L12 Ti$_{3}$Au
functional: DFT-r2SCAN
softest optical mode frequency at q = 0 (negative if unstable): 145.2 cm^-1